Simulation summary

We ran r2SCAN on the HoRh4Si2 (001) surface in No. 62 and found that its work function is 4.06 eV.

When a neutral Cu vacancy in Cu2Ga2TeSe3 in C2 is calculated with r2SCAN+rVV10, the change of the net moment by a vacancy is 0.00 μB.

When the (310) surface of Ca2Al2O5 in Ima2 is calculated with r2SCAN (remark: may be polar), the surface energy is 1.64 J/m2.

We ran r2SCAN, harmonic on barium metaniobate in No. 55 and found that its lowest optical phonon at Γ (negative if imaginary) by r2SCAN is 22 cm⁻¹, its highest phonon at Γ without the LO shift by r2SCAN is 837 cm⁻¹, its lowest phonon among the waves that double the cell (negative if imaginary) by r2SCAN is 22 cm⁻¹, its most imaginary phonon (negative, or 0 if there is none) by r2SCAN is 0 cm⁻¹, its top of the phonon spectrum by r2SCAN is 879 cm⁻¹ and its mean phonon frequency by r2SCAN is 343 cm⁻¹.

We ran r2SCAN+rVV10 on the (510) surface of Ti5N2 in C2/c and found that its surface energy is 2.53 J/m2.

We ran r2SCAN on the CeCuAsH (103) surface in No. 129 and found that its surface energy is 1.10 J/m2.

When a nitrogen interstitial in Mn5Si3-type pentaniobium trisilicide is calculated with PBEsol, the binding energy of one added N atom is 4.09 eV, the volume that one added N atom takes up is -0.5 Å³ and the change of the cell's net moment with one N atom added is 0.00 μB.

We ran r2SCAN on the A15 V3Pd (110) surface and found that its surface energy is 2.58 J/m2.

When Cu2CdSiTeS3 in No. 8 is calculated with r2SCAN+rVV10, the density is 4.90 g/cm³, the energy above competing phases is 52 meV/atom and the cohesive energy is 3.76 eV/atom.

When SrAl2Te4 in No. 97 is calculated with HSE06+D3, the calculated least direct gap is 2.33 eV, the calculated band gap with spin-orbit coupling is 1.86 eV, the density is 5.00 g/cm³ and the energy above competing phases is 16 meV/atom.

When a neutral Cu vacancy in Cu2CdIn2Se5 in Cm (Cu-rich) is calculated with r2SCAN, the defect formation energy is 0.34 eV.

When Gd3InSi in No. 65 is calculated with r2SCAN, the density is 7.56 g/cm³, the energy above competing phases is 37 meV/atom, the cohesive energy is 4.45 eV/atom and the states at Fermi level is 0.66 per eV per atom.

We ran HSE06 on LiNbO3-type zinc metastannate and found that its calculated least direct gap is 3.15 eV. In experiments on it, the band gap is 3.4 eV.

When the Rb4SrI6 (01-12) surface in No. 167 is calculated with r2SCAN+rVV10, the surface energy is 0.22 J/m2.

When Bi4Te3Se3 in No. 160 (start: r²SCAN) is calculated with GW (G0W0@r2SCAN), the calculated band gap is 0.68 eV.

When Zr6N5 in No. 12 is calculated with r2SCAN, the elongation of the equilibrium shape is 1.02, the flatness of the equilibrium shape is 1.002, the share of the equilibrium shape on its main form of face is 67 %, the mean surface energy of the equilibrium shape is 1.58 J/m², the formation energy of a 5 nm particle is -1.604 eV per atom and the sphericity of the equilibrium shape is 0.81.